Computed values

HSE06@PBE gives monoclinic BiBr₃ (C2/m) a computed smallest direct gap of 3.422 eV.

DFT (PBE) predicts that the (112̄0) surface plane of rhombohedral Si₂CGe (R3m) (3.4 Å thin film) has a computed smallest direct gap of 0.937 eV.

LAK gives tetragonal ZrO₂ a computed smallest direct gap of 4.839 eV. Experimentally, ZrO2 (tetragonal, P42/nmc) has a smallest direct gap of 5.87 eV (film, nanostructure, 5 nm layers in Al2O3 nanolaminate, Al2O3 absorption subtracted, optical transmission and reflection).

HSE06@PBE gives the (001) surface plane of reidite (ZrSiO₄) (I4₁/a) (5.3 Å thin film) a computed smallest direct gap of 6.192 eV.

DFT (PBEsol) gives the (100) surface of GeSiN2O (P21) (9.6 Å film) a computed smallest direct gap of 3.034 eV.

DFT (PBE) predicts that a (100) film of RbAuS (about 10 Å thick) has a computed smallest direct gap of 1.935 eV.

r2SCAN meta-GGA predicts that the (10-10) surface of Li2SnF6 (P-31m) (17.5 Å film) has a computed smallest direct gap of 6.407 eV.

PBE0@PBE gives orthorhombic SnGeO₄ (Cmmm) a computed smallest direct gap of 3.156 eV.

r2SCAN meta-GGA gives the (111) surface plane of cubic K₂Te (Fm3̄m) (9.5 Å thin film) a computed smallest direct gap of 2.605 eV.

HSE06+D3(BJ) gives the (11-20) surface of Cd2SeTe (P3m1) (6.6 Å film) a computed smallest direct gap of 2.659 eV.

vdW-DF-C09 gives monoclinic Mo₂SeS₃ (Cm) a computed smallest direct gap of 1.509 eV.

RPBE predicts that the (112̄0) surface plane of trigonal AuYS₂ (P3m1) (11.0 Å thin film) (remark: doubtful: the cells may differ in a second way, such as a distortion that only some of them made, so their differences needn't come from the stated change) has a computed smallest direct gap of 0.975 eV.